{"formula": "BaPtP", "sg": "P213", "xc": "r2SCAN+rVV10", "planar-surface α_s [%]": 58, "plasmonic FOM (−Re ε/Im ε) at 633 nm": 0.00, "reflectivity at 633 nm [%]": 37, "visible light transmittance of a film 10 nm thick [%]": 33, "633 nm reflectivity contrast between light polarizations [points]": 0, "ratio of the second-largest to the largest principal plasma energy": 1}
{"formula": "barium magnesium germanide BaMg2Ge2", "sg": "I4/mmm", "xc": "r²SCAN", "planar-surface α_s [%]": 54, "plasmonic FOM (−Re ε/Im ε) at 555 nm": 0.00, "reflectivity at 555 nm [%]": 48, "visible light transmittance of a film 10 nm thick [%]": 24, "555 nm reflectivity contrast between light polarizations [points]": 5}
{"formula": "calcium platinum silicide Ca2Pt2Si", "sg": "Fdd2", "xc": "r²SCAN", "planar-surface α_s [%]": 44, "plasmonic FOM (−Re ε/Im ε) at 532 nm": 0.17, "reflectivity at 532 nm [%]": 52, "visible light transmittance of a film 10 nm thick [%]": 36, "532 nm reflectivity contrast between light polarizations [points]": 24}
{"formula": "nickel zinc germanide Ni4Zn3Ge", "sg": "Im-3m", "xc": "r²SCAN", "planar-surface α_s [%]": 38, "plasmonic FOM (−Re ε/Im ε) at 633 nm": 0.25, "reflectivity at 633 nm [%]": 52, "visible light transmittance of a film 10 nm thick [%]": 37, "633 nm reflectivity contrast between light polarizations [points]": 0, "ratio of the second-largest to the largest principal plasma energy": 1}
{"formula": "Ba2MgGe2", "sg": "P4/mbm", "xc": "r2SCAN+rVV10", "planar-surface α_s [%]": 57, "plasmonic FOM (−Re ε/Im ε) at 555 nm": 0.00, "reflectivity at 555 nm [%]": 43, "visible light transmittance of a film 10 nm thick [%]": 29, "555 nm reflectivity contrast between light polarizations [points]": 8, "ratio of the second-largest to the largest principal plasma energy": 1}
{"formula": "Li-Mg-In compound LiMg2In2", "sg": "C2/m", "xc": "r²SCAN", "planar-surface α_s [%]": 23, "plasmonic FOM (−Re ε/Im ε) at 300 nm": 3.05, "reflectivity at 300 nm [%]": 83, "visible light transmittance of a film 10 nm thick [%]": 14, "300 nm reflectivity contrast between light polarizations [points]": 9, "ratio of the second-largest to the largest principal plasma energy": 0.92}
{"formula": "cesium ruthenium arsenide CsRu2As2", "sg": "I4/mmm", "xc": "r²SCAN", "planar-surface α_s [%]": 61, "plasmonic FOM (−Re ε/Im ε) at 633 nm": 0.00, "reflectivity at 633 nm [%]": 38, "visible light transmittance of a film 10 nm thick [%]": 31, "633 nm reflectivity contrast between light polarizations [points]": 0, "⟨ε_2^inter⟩ (λ = 800–2500 nm)": 7.4}
{"formula": "Na11Hg2Cd2", "sg": "P-3m1", "xc": "r²SCAN", "planar-surface α_s [%]": 20, "plasmonic FOM (−Re ε/Im ε) at 555 nm": 2.61, "reflectivity at 555 nm [%]": 81, "visible light transmittance of a film 10 nm thick [%]": 54, "555 nm reflectivity contrast between light polarizations [points]": 8, "ratio of the second-largest to the largest principal plasma energy": 1}
{"formula": "Hf-Cu-Be compound Hf6Cu8Be15", "sg": "Fm-3m", "xc": "r²SCAN", "planar-surface α_s [%]": 41, "plasmonic FOM (−Re ε/Im ε) at 633 nm": 0.00, "reflectivity at 633 nm [%]": 57, "visible light transmittance of a film 10 nm thick [%]": 20, "633 nm reflectivity contrast between light polarizations [points]": 0, "ratio of the second-largest to the largest principal plasma energy": 1}
{"formula": "potassium thallium carbide KTlC4", "sg": "P-3m1", "xc": "r²SCAN", "planar-surface α_s [%]": 61, "plasmonic FOM (−Re ε/Im ε) at 633 nm": 0.00, "reflectivity at 633 nm [%]": 37, "visible light transmittance of a film 10 nm thick [%]": 44, "633 nm reflectivity contrast between light polarizations [points]": 24, "ratio of the second-largest to the largest principal plasma energy": 1}
{"formula": "B2 MgHg", "xc": "r²SCAN", "planar-surface α_s [%]": 9, "plasmonic FOM (−Re ε/Im ε) at 555 nm": 4.29, "reflectivity at 555 nm [%]": 92, "visible light transmittance of a film 10 nm thick [%]": 35, "555 nm reflectivity contrast between light polarizations [points]": 0}
{"formula": "ScCu2Si2", "sg": "I4/mmm", "xc": "r²SCAN", "planar-surface α_s [%]": 45, "plasmonic FOM (−Re ε/Im ε) at 633 nm": 0.00, "reflectivity at 633 nm [%]": 54, "633 nm reflectivity contrast between light polarizations [points]": 5, "ratio of the second-largest to the largest principal plasma energy": 1}
{"formula": "Ag-In-Sn compound AgInSn", "sg": "Fmmm", "xc": "r²SCAN", "planar-surface α_s [%]": 19, "plasmonic FOM (−Re ε/Im ε) at 633 nm": 1.23, "reflectivity at 633 nm [%]": 80, "visible light transmittance of a film 10 nm thick [%]": 16, "633 nm reflectivity contrast between light polarizations [points]": 6, "⟨ε_2^inter⟩ (λ = 800–2500 nm)": 64.9}
{"formula": "Lu2Ni12P7", "sg": "P-6", "xc": "r²SCAN", "planar-surface α_s [%]": 46, "plasmonic FOM (−Re ε/Im ε) at 633 nm": 0.01, "reflectivity at 633 nm [%]": 49, "633 nm reflectivity contrast between light polarizations [points]": 10, "ratio of the second-largest to the largest principal plasma energy": 0.42, "visible light transmittance of a film 10 nm thick [%]": 33}
{"formula": "NaPt3B", "sg": "P6/mmm", "xc": "r²SCAN", "planar-surface α_s [%]": 35, "plasmonic FOM (−Re ε/Im ε) at 633 nm": 0.53, "reflectivity at 633 nm [%]": 63, "visible light transmittance of a film 10 nm thick [%]": 26, "633 nm reflectivity contrast between light polarizations [points]": 18}
{"formula": "Sc2Ni2Sn", "sg": "P4/mbm", "xc": "r²SCAN", "planar-surface α_s [%]": 40, "plasmonic FOM (−Re ε/Im ε) at 633 nm": 0.06, "reflectivity at 633 nm [%]": 57, "visible light transmittance of a film 10 nm thick [%]": 24, "633 nm reflectivity contrast between light polarizations [points]": 0, "ratio of the second-largest to the largest principal plasma energy": 0.50}
{"formula": "half-Heusler VNiSb", "xc": "r²SCAN", "planar-surface α_s [%]": 55, "plasmonic FOM (−Re ε/Im ε) at 555 nm": 0.00, "reflectivity at 555 nm [%]": 42, "visible light transmittance of a film 10 nm thick [%]": 26, "555 nm reflectivity contrast between light polarizations [points]": 0}
{"formula": "Mg-Hg-Pb compound MgHgPb", "sg": "I4mm", "xc": "r²SCAN", "planar-surface α_s [%]": 17, "plasmonic FOM (−Re ε/Im ε) at 532 nm": 1.54, "reflectivity at 532 nm [%]": 81, "visible light transmittance of a film 10 nm thick [%]": 17, "532 nm reflectivity contrast between light polarizations [points]": 1, "ratio of the second-largest to the largest principal plasma energy": 1}
{"formula": "Ir-Sn compound IrSn2", "sg": "Fm-3m", "xc": "r²SCAN", "planar-surface α_s [%]": 41, "plasmonic FOM (−Re ε/Im ε) at 250 nm": 0.00, "reflectivity at 250 nm [%]": 36, "visible light transmittance of a film 10 nm thick [%]": 37}
{"formula": "ZrPtP", "sg": "P-6m2", "xc": "r²SCAN", "planar-surface α_s [%]": 52, "plasmonic FOM (−Re ε/Im ε) at 633 nm": 0.00, "reflectivity at 633 nm [%]": 47, "visible light transmittance of a film 10 nm thick [%]": 25, "633 nm reflectivity contrast between light polarizations [points]": 2}
{"formula": "SrZn2Al2", "sg": "I4/mmm", "xc": "r²SCAN", "planar-surface α_s [%]": 38, "plasmonic FOM (−Re ε/Im ε) at 300 nm": 0.90, "reflectivity at 300 nm [%]": 66, "visible light transmittance of a film 10 nm thick [%]": 21, "300 nm reflectivity contrast between light polarizations [points]": 10, "ratio of the second-largest to the largest principal plasma energy": 1}
{"formula": "Ba-Pd-Al compound Ba2PdAl7", "sg": "P4mm", "xc": "r²SCAN", "planar-surface α_s [%]": 39, "plasmonic FOM (−Re ε/Im ε) at 633 nm": 0.17, "reflectivity at 633 nm [%]": 59, "visible light transmittance of a film 10 nm thick [%]": 21, "633 nm reflectivity contrast between light polarizations [points]": 12, "⟨ε_2^inter⟩ (λ = 800–2500 nm)": 31.9}
{"formula": "Ca-In-Sn compound CaIn6Sn2", "sg": "Fmmm", "xc": "r²SCAN", "planar-surface α_s [%]": 16, "plasmonic FOM (−Re ε/Im ε) at 633 nm": 1.83, "reflectivity at 633 nm [%]": 85, "visible light transmittance of a film 10 nm thick [%]": 18, "633 nm reflectivity contrast between light polarizations [points]": 0, "⟨ε_2^inter⟩ (λ = 800–2500 nm)": 83.2}
{"formula": "Li-Pd-Al compound LiPd2Al", "sg": "Fm-3m", "xc": "r²SCAN", "planar-surface α_s [%]": 26, "plasmonic FOM (−Re ε/Im ε) at 633 nm": 1.04, "reflectivity at 633 nm [%]": 67, "visible light transmittance of a film 10 nm thick [%]": 41, "633 nm reflectivity contrast between light polarizations [points]": 0, "ratio of the second-largest to the largest principal plasma energy": 1}
{"formula": "titanium tungsten carbide TiWC2", "sg": "R-3m", "xc": "r²SCAN", "planar-surface α_s [%]": 40, "plasmonic FOM (−Re ε/Im ε) at 633 nm": 0.14, "reflectivity at 633 nm [%]": 47, "633 nm reflectivity contrast between light polarizations [points]": 6, "ratio of the second-largest to the largest principal plasma energy": 1, "visible light transmittance of a film 10 nm thick [%]": 37}
{"formula": "Th2Re2Si2C", "sg": "C2/m", "xc": "r²SCAN", "planar-surface α_s [%]": 50, "plasmonic FOM (−Re ε/Im ε) at 800 nm": 0.00, "reflectivity at 800 nm [%]": 51, "visible light transmittance of a film 10 nm thick [%]": 22, "800 nm reflectivity contrast between light polarizations [points]": 9}
{"formula": "half-Heusler MgCuSb", "sg": "F-43m", "xc": "r²SCAN", "planar-surface α_s [%]": 57, "plasmonic FOM (−Re ε/Im ε) at 250 nm": 0.84, "reflectivity at 250 nm [%]": 60, "visible light transmittance of a film 10 nm thick [%]": 24}
{"formula": "palladium arsenide Pd2As", "sg": "P-62m", "xc": "r²SCAN", "planar-surface α_s [%]": 41, "plasmonic FOM (−Re ε/Im ε) at 532 nm": 0.31, "reflectivity at 532 nm [%]": 56, "visible light transmittance of a film 10 nm thick [%]": 25, "532 nm reflectivity contrast between light polarizations [points]": 13}
{"formula": "Li-Lu-Ir compound LiLu2Ir", "sg": "Fm-3m", "xc": "r²SCAN", "planar-surface α_s [%]": 51, "plasmonic FOM (−Re ε/Im ε) at 633 nm": 0.00, "reflectivity at 633 nm [%]": 38, "visible light transmittance of a film 10 nm thick [%]": 42, "633 nm reflectivity contrast between light polarizations [points]": 0, "ratio of the second-largest to the largest principal plasma energy": 1}
{"formula": "Sr-Pt-Al compound SrPt2Al2", "sg": "P4/nmm", "xc": "r2SCAN+rVV10", "planar-surface α_s [%]": 31, "ratio of the second-largest to the largest principal plasma energy": 1, "mean absorption cross section per unit volume of a small sphere in water at wavelengths from 400 to 700 nm [μm² per μm³]": 30.7}
{"formula": "Li-Cd-Ga compound LiCdGa", "sg": "P63/mmc", "xc": "r²SCAN", "planar-surface α_s [%]": 27, "plasmonic FOM (−Re ε/Im ε) at 300 nm": 2.00, "reflectivity at 300 nm [%]": 76, "visible light transmittance of a film 10 nm thick [%]": 18}
{"formula": "Cu-Ga-Al compound CuGaAl", "sg": "F-43m", "xc": "r²SCAN", "planar-surface α_s [%]": 28, "plasmonic FOM (−Re ε/Im ε) at 250 nm": 1.00, "reflectivity at 250 nm [%]": 62, "visible light transmittance of a film 10 nm thick [%]": 32, "250 nm reflectivity contrast between light polarizations [points]": 0, "ratio of the second-largest to the largest principal plasma energy": 1}